Calculated properties

HSE06 hybrid DFT gives interstitial O near the a-HfO2/a-In2O3 interface (2.3 Å into the amorphous In2O3 from interface 2, bonded to 1 In + 1 O at charge +2, bonded to 3 In at charge -2) (remark: one site in one model; one charge is only metastable; the glass itself may hold the carrier; the defect moves or rebonds away from this site; not converged with the cell's size; its depth differs with its charge; this method missed its lab check) a transition level above valence band of amorphous In2O3 (0/-1) of 2.27 eV, a transition level below conduction band of amorphous In2O3 (0/-1) of -0.23 eV, a transition level above valence band of amorphous HfO2 (0/-1) of 2.30 eV and a transition level below conduction band of amorphous HfO2 (0/-1) of 3.25 eV.